Calculated properties

formula, case, theory, remark, result
the aqueous cleavage of the Zr-N bond of Zr(OH)3-NHZr(OH)3 (a cluster model of the oxidised surface of a nitride of Zr) by HCl, "3 further explicit waters, etchant at 1 mol/L, its parts already together, a path on which the metal first binds the new group", PBE0-D3(BJ)/SMD//B3LYP-D4, "this method missed its lab check; the metal has fewer neighbors than in many solids, so may react far more easily than its film; the metal may hold too few waters; ωB97M-V's barriers on metals are below measured ones; forms with a further bridge, which can be much lower, were left out", "Gibbs energy barrier at 25 °C (largest rise from the reactants or any minimum reached first) 41.8 kJ/mol; log10 of the Eyring rate per bond in s⁻¹ (25 °C, 1 mol/L of preassociated etchant) 5.5"
the aqueous cleavage of the Si-Si bond of SiH(OH)2-SiH3 (a cluster model of silicon) by acid hydrolysis with H3O⁺, "3 further explicit waters, etchant at 1 mol/L, an alternative to the lowest path found, associative path", r2SCAN-D4/SMD//B3LYP-D4, "this method missed its lab check; probably too high, as the hydronium must stay beside the bond", Gibbs energy barrier at 25 °C (largest rise from the reactants or any minimum reached first) 143.2 kJ/mol
Zr-O bond scission in Zr(OH)3-OSi(OH)3 (Zr silicate cluster model) by aqueous HF in the presence of H3O⁺, "reactants plus 3 explicit H2O, preformed etchant complex conc. 1 M, incoming group attaches to the metal first", PBE0-D3(BJ)/SMD//B3LYP-D4, "this method missed its lab check; the metal has fewer neighbors than in many solids, so may react far more easily than its film; the metal may hold too few waters; ωB97M-V's barriers on metals are below measured ones; forms with a further bridge, which can be much lower, were left out", "Gibbs energy barrier at 25 °C (largest rise from the reactants or any minimum reached first) 59.1 kJ/mol; log10 of the Eyring rate per bond in s⁻¹ (25 °C, 1 mol/L of preassociated etchant) 2.4"
rupture of the silicon–oxygen bond of the low-k organosilicate model compound Si(CH3)(OH)2-OSiH3 by the combined action of H3PO4 and H3O⁺ in an aqueous medium, "direct mechanism without adduct formation, not the lowest-energy route found, 3 extra explicit waters, 1 mol L⁻¹ pre-associated etchant", ωB97M-V/C-PCM//B3LYP-D4, this method missed its lab check, Gibbs energy barrier at 25 °C (largest rise from the reactants or any minimum reached first) 93.0 kJ/mol
oxidative attack of H2SO5 on the Ge–Si bond of the GeH(SiH3)2–SiH3 cluster model of SiGe in water, "one-step oxidation mechanism, with 3 additional explicit waters, etchant as a preformed complex at 1 M", PBE0-D3(BJ)/SMD//B3LYP-D4, this method missed its lab check; ωB97M-V's barriers for Ge and SiGe are far above those from measured etch rates, "Gibbs energy barrier at 25 °C (largest rise from the reactants or any minimum reached first) 106.8 kJ/mol; log10 of the Eyring rate per bond in s⁻¹ (25 °C, 1 mol/L of preassociated etchant) -5.9"
wet-etch reaction in which HF in water breaks the Si-Si bond of silicon modeled as a Si(OH)3-SiH2SiH3 cluster, "with 3 extra explicit water molecules and 1 M etchant, via an associative route", DLPNO-CCSD(T)/CBS//B3LYP-D4 plus ωB97M-V/SMD solvation, this method missed its lab check, "Gibbs energy barrier at 25 °C (largest rise from the reactants or any minimum reached first) 75.2 kJ/mol; log10 of the Eyring rate per bond in s⁻¹ (25 °C, 1 mol/L of etchant) -0.4"
Si-H cleavage by NH2O⁻(aq) in Si(OH)3-H, "with 3 extra explicit water molecules and 1 M etchant, via an associative route", PBE0-D3(BJ)/SMD//B3LYP-D4, this method missed its lab check, "Gibbs energy barrier at 25 °C (largest rise from the reactants or any minimum reached first) 69.9 kJ/mol; log10 of the Eyring rate per bond in s⁻¹ (25 °C, 1 mol/L of etchant) 0.6"
Si–O bond cleavage in Si(OSiH3)(OH)2-OH (SiO2 cluster model) by HF with HCl in aqueous solution, "associative mechanism, not the lowest pathway located, 3 additional explicit waters, preformed etchant complex at 1 mol/L", PBE0-D3(BJ)/SMD//B3LYP-D4, this method missed its lab check, Gibbs energy barrier at 25 °C (largest rise from the reactants or any minimum reached first) 60.7 kJ/mol
aqueous-phase attack of the OH⁻ ion that cleaves the Si–N bond of SiF3-N(SiH3)2 (a cluster representing silicon nitride), "1 additional explicit water molecule(s), etchant 1 mol/L, associative pathway", LC-ωPBE-D3(BJ)/SMD//B3LYP-D4, this method missed its lab check; with so few waters the barrier may be far off; ωB97M-V's Si-N barriers are far below those from measured etch rates, "Gibbs energy barrier at 25 °C (largest rise from the reactants or any minimum reached first) 92.0 kJ/mol; log10 of the Eyring rate per bond in s⁻¹ (25 °C, 1 mol/L of etchant) -3.3"
oxidation by aqueous H2SO5 of the Ge–H bond in SiGe modeled as a Ge(SiH3)3–H cluster, "one-step oxidation mechanism, with 3 additional explicit waters, etchant as a preformed complex at 1 M", ωB97M-V/C-PCM//B3LYP-D4, "this method missed its lab check; B3LYP-D4 and ωB97M-V disagree, so the saddle may be misplaced; probably too high, as this functional overestimates saddles with a long O-O bond; ωB97M-V's barriers for Ge and SiGe are far above those from measured etch rates", "Gibbs energy barrier at 25 °C (largest rise from the reactants or any minimum reached first) 137.4 kJ/mol; log10 of the Eyring rate per bond in s⁻¹ (25 °C, 1 mol/L of preassociated etchant) -11.3"
aqueous Si-O scission with F⁻ as the etching species (Si(OH)2F-OSi(OH)3 cluster for SiO2), "with 6 extra explicit water molecules and 1 M etchant, via an associative route", ωB97M-V/C-PCM//B3LYP-D4, this method missed its lab check, "Gibbs energy barrier at 25 °C (largest rise from the reactants or any minimum reached first) 59.3 kJ/mol; log10 of the Eyring rate per bond in s⁻¹ (25 °C, 1 mol/L of etchant) 2.4"
the aqueous cleavage of the Si-O bond of SiF3-OSi(OSiH3)3 (a cluster model of SiO2) by water (helped by H3PO4), "3 further explicit waters, etchant at 1 mol/L, associative path", r2SCAN-D4/SMD//B3LYP-D4, this method missed its lab check, "Gibbs energy barrier at 25 °C (largest rise from the reactants or any minimum reached first) 33.6 kJ/mol; log10 of the Eyring rate per bond in s⁻¹ (25 °C, 1 mol/L of etchant) 6.9"
aqueous cleavage of the Si-O bond of SiF-O at a bridgehead of the cage Si(OSiH2O)3SiH (a cluster model of SiO2) by F⁻, "plus 3 explicit H2O, etchant conc. 1 M, proceeding associatively on a path other than the lowest found", PBE0-D3(BJ)/SMD//B3LYP-D4, this method missed its lab check, Gibbs energy barrier at 25 °C (largest rise from the reactants or any minimum reached first) 61.5 kJ/mol
aqueous cleavage of the Ge-H bond of GeH2(GeH3)-H (a cluster model of germanium) by F⁻ with NH4⁺, "reactants plus 3 explicit H2O, preformed etchant complex conc. 1 M, direct non-adduct route", r2SCAN-D4/SMD//B3LYP-D4, this method missed its lab check; ωB97M-V's barriers for Ge and SiGe are far above those from measured etch rates, "Gibbs energy barrier at 25 °C (largest rise from the reactants or any minimum reached first) 132.2 kJ/mol; log10 of the Eyring rate per bond in s⁻¹ (25 °C, 1 mol/L of preassociated etchant) -10.4"
the aqueous oxidation of the Si-Ge bond of Si(OH)2F-GeH3 (a cluster model of SiGe) by peracetic acid, "3 further explicit waters, etchant at 1 mol/L, multistep oxidation", LC-ωPBE-D3(BJ)/SMD//B3LYP-D4, this method missed its lab check; ωB97M-V's barriers for Ge and SiGe are far above those from measured etch rates, "Gibbs energy barrier at 25 °C (largest rise from the reactants or any minimum reached first) 85.8 kJ/mol; log10 of the Eyring rate per bond in s⁻¹ (25 °C, 1 mol/L of etchant) -2.2"
"SiGe etching by aqueous OH⁻ plus N(CH3)4⁺ (cluster SiH(OH)2-GeH3, Si-Ge bond broken)", "with 3 extra water molecules treated explicitly, 1 mol L⁻¹ preassembled etchant, via an associative pathway", ωB97M-V/C-PCM//B3LYP-D4, this method missed its lab check; ωB97M-V's barriers for Ge and SiGe are far above those from measured etch rates, "Gibbs energy barrier at 25 °C (largest rise from the reactants or any minimum reached first) 37.9 kJ/mol; log10 of the Eyring rate per bond in s⁻¹ (25 °C, 1 mol/L of preassociated etchant) 6.2"